[r²SCAN] baddeleyite-type HfO2, lutetium incorporated on the hafnium sublattice paired with a copper interstitial defect, charge state +2 (remark: such values missed their lab check): initial-state chemical shift of the oxygen 1s binding energy, referenced to the perfect host, for the atom with the 3rd highest value among 3 distinct kinds located 3.1 Å from the centre of the defect = 0.49 eV, initial-state O 1s core-level binding energy shift relative to the pristine crystal for an atom 3.1 Å from the defect center (2nd highest value among 3 inequivalent site types at that distance) = 1.75 eV, initial-state O 1s BE shift vs. pristine bulk (one atom at 3.1 Å from the defect center, highest-valued of 3 distinct environments there) = 1.83 eV, initial-state O 1s BE shift vs. pristine bulk (one atom, 3.3 Å from defect center) = 0.22 eV, initial-state O 1s BE shift vs. pristine bulk (one atom, 3.6 Å from defect center) = 0.11 eV, initial-state O 1s BE shift vs. pristine bulk (one atom, 4.1 Å from defect center) = 0.65 eV